The reaction O-[C3H9Si]* + HfCpCl3 → O-Hf(C5H5)Cl2* + [C3H9Si]Cl (HfCpCl3 = trichloro(cyclopentadienyl)hafnium) at a full inhibitor layer of (dimethylamino)trimethylsilane (bound by SiMe3(NMe2) + H* → SiC3H9* + C2H7N; 2.8 per nm²), less one molecule per cell, on OH-terminated amorphous SiO₂ (4.1 OH nm⁻²) (1.45 nm² surface unit cell) was studied in HSE06-D3(BJ)//r2SCAN+rVV10 (remark: not checked against measurements; one patch of a glass that a learned potential made; the slab has a lower form), where its ETS relative to the separated reactants equals 1.22 eV, its activation energy from the adsorbed state equals 2.09 eV, its energy change of reaction from isolated reactants to adsorbed products equals 0.09 eV and its energy of the separated products relative to the separated reactants equals -0.14 eV.

The reaction [C5H9O2]* + HfCp(NMe2)3 → NMe2* + [C5H9O2]Hf(C5H5)(NMe2)2* (HfCp(NMe2)3 = (cyclopentadienyl)tris(dimethylamido)hafnium) at a full inhibitor layer of pivalic acid (bound by tBuCOOH → C5H9O2* + ½ H2; 3.8 per nm²) on Ru(0001) (clean surface) (1.57 nm² surface unit cell) was studied in r2SCAN+rVV10 (remark: not checked against measurements; from a constrained structure, not a true saddle), where its ETS relative to the separated reactants equals 3.47 eV and its activation energy from the adsorbed state equals 4.11 eV.

The reaction [C2H5S]* + Hf(NMe2)4 → NMe2* + [C2H5S]Hf(NMe2)3 (Hf(NMe2)4 = tetrakis(dimethylamido)hafnium) at a full inhibitor layer of ethanethiol (bound by EtSH → C2H5S* + ½ H2; 6.1 per nm²), less one molecule per cell, on W(110) (clean surface) (1.48 nm² surface unit cell) was studied in rev-vdW-DF2//r2SCAN+rVV10 (remark: not checked against measurements; from a constrained structure, not a true saddle), where its ETS relative to the separated reactants equals 1.54 eV and its activation energy from the adsorbed state equals 2.01 eV.

Within HSE06-D3(BJ)//r2SCAN+rVV10, the reaction O-[C4H12NSi]* + HfCl4 → O-HfCl3* + [C4H12NSi]Cl at a full inhibitor layer of bis(dimethylamino)dimethylsilane (bound by SiMe2(NMe2)2 + H* → SiC4H12N* + C2H7N; 2.0 per nm²), less one molecule per cell, on β-Si₃N₄(0001) surface terminated with 6.0 OH nm⁻² and 6.0 NH nm⁻² (1.50 nm² surface unit cell) (remark: not checked against measurements; the slab has a lower form) is found to have an ETS relative to the separated reactants of 1.89 eV, an activation energy from the adsorbed state of 3.76 eV, an energy change of reaction from isolated reactants to adsorbed products of -0.50 eV and an energy of the separated products relative to the separated reactants of 0.38 eV.

The reaction O-H* + MoF6 → O-MoF5* + HF on TiN(111) with a full monolayer of O at the next-layer N lattice sites and 1/3 ML H bonded to O (0.93 nm² surface unit cell) was studied in rev-vdW-DF2//r2SCAN+rVV10 (remark: r2SCAN+rVV10 missed its lab check on barriers), where its ETS relative to the separated reactants equals -0.45 eV.

The reaction O-H* + HfCl4 → O-HfCl3* + HCl at a full inhibitor layer of 3-hexyne (bound by hexyne + H* → C6H11*; 2.5 per nm²) on OH-terminated amorphous HfO₂ (6.7 OH nm⁻²) (1.19 nm² surface unit cell) was studied in rev-vdW-DF2//r2SCAN+rVV10 (remark: not checked against measurements; includes a rearrangement of the surface; one patch of a glass that a learned potential made), where its ETS relative to the separated reactants equals -0.07 eV, its activation energy from the adsorbed state equals 1.00 eV, its ETS(inhibited) − ETS(uninhibited), each at its best site equals 1.25 eV, its energy change of reaction from isolated reactants to adsorbed products equals -0.22 eV and its energy of the separated products relative to the separated reactants equals -0.10 eV.